| Formula | Symmetry | Case | Functional | Result |
|---|---|---|---|---|
| trizinc diantimonide (Zn3Sb2) | Pn-3m | at 4 GPa | PW91 | density of states N(E) averaged over approximately EF ± 0.2 eV 0.192 states/eV per atom |
| ReMoSe4 | - | 2D sheet | DFT-PBEsol | density of states N(E) averaged over approximately EF ± 0.2 eV 0.472 states/eV per atom |
| cubic antiperovskite Mn3InC | - | - | DFT-PBE | density of states N(E) averaged over approximately EF ± 0.2 eV 1.049 states/eV per atom; DOS spin polarization near EF -54.63 %; largest atomic spin magnetic moment 2.079 μB; unscreened plasma energy averaged over polarisation directions 2.386 eV; orientationally averaged ρλ figure of merit 13.27 10⁻¹⁶ Ω m² |
| CsCl-type AgLi | Pm-3m | - | DFT-PBEsol | density of states N(E) averaged over approximately EF ± 0.2 eV 0.294 states/eV per atom; mean Fermi speed 10.24 10⁵ m/s; GH 16.45 GPa; VRH Young's modulus 44.61 GPa; stiffness matrix element C11 57.81 GPa; stiffness matrix element C12 48.76 GPa |
| Mo2NbN3 | P-6 | -0.75% uniaxial strain along [0001] | DFT (r2SCAN) | density of states N(E) averaged over approximately EF ± 0.2 eV 0.759 states/eV per atom; elastic strain energy 0.889 meV/atom; longitudinal stress in uniaxial tension (+) or compression (−) -3.357 GPa |
| SrMg | Pm-3m | on the lattice of SrCd | DFT-PBE | density of states N(E) averaged over approximately EF ± 0.2 eV 0.822 states/eV per atom; mean Fermi speed 4.868 10⁵ m/s |
| Ag5CuSn2 | Pmm2 | +3% uniaxial strain along [100], other dimensions held | DFT-PBE | density of states N(E) averaged over approximately EF ± 0.2 eV 0.298 states/eV per atom; elastic strain energy 5.432 meV/atom; longitudinal stress in uniaxial tension (+) or compression (−) 2.956 GPa |
| hcp Re | P63/mmc | - | DFT (r2SCAN) | density of states N(E) averaged over approximately EF ± 0.2 eV 0.725 states/eV per atom |
| CuSnAl2S5 | P3m1 | - | rev-vdW-DF2 | density of states N(E) averaged over approximately EF ± 0.2 eV 0.319 states/eV per atom |
| CuAuO2 | R-3m | - | DFT (r2SCAN) | density of states N(E) averaged over approximately EF ± 0.2 eV 0.461 states/eV per atom; mean Fermi speed 3.457 10⁵ m/s |
| In4BP3Sb2 | R3m | - | DFT-PBEsol | density of states N(E) averaged over approximately EF ± 0.2 eV 0.162 states/eV per atom |
| AuCuSn8 | C222 | +4.5% shear strain between [100] and [001] | SCAN | density of states N(E) averaged over approximately EF ± 0.2 eV 0.415 states/eV per atom |
| CoCu3 | I4/mmm | - | DFT-PBEsol | density of states N(E) averaged over approximately EF ± 0.2 eV 1.202 states/eV per atom; mean Fermi speed 1.855 10⁵ m/s; DOS spin polarization near EF -74.34 %; largest atomic spin magnetic moment 1.333 μB; unscreened plasma energy averaged over polarisation directions 5.425 eV; intraband plasma energy for polarisation parallel to the basal plane 5.214 eV |
| Al2PI | P-6m2 | on the lattice of Al2PBr | vdW-DF-cx | density of states N(E) averaged over approximately EF ± 0.2 eV 0.341 states/eV per atom |
| LaIr3Si2 | P6/mmm | - | TPSS | density of states N(E) averaged over approximately EF ± 0.2 eV 0.241 states/eV per atom |
| Pt2Mo-type VNi2 | - | +1.5% biaxial strain in the (010) plane | DFT-PBE | density of states N(E) averaged over approximately EF ± 0.2 eV 0.867 states/eV per atom; mean Fermi speed 3.336 10⁵ m/s |